DFT results

According to r2SCAN+rVV10, GaTeSe2 (space group P1, triclinic) has an electron mass parallel to the c-axis of 0.18 mₑ, an electron m* at 22° relative to [110] of 2.6 mₑ and an electron m* at 18° relative to [1−10] of 2.9 mₑ.

At the r2SCAN+rVV10 level, C5H12ClN (space group P21/c) shows an effective electron mass in the b direction of 2.3 mₑ, an electron mass parallel to the c-axis of 3.3 mₑ and a conduction-band effective mass along the bc-plane normal of 26 mₑ.